DFT results

rocksalt LiCl (space group Fm-3m, cubic) by optB88-vdW => bulk modulus 35 GPa; vs lab value: bulk modulus = 29.8 GPa (rocksalt, 293 K)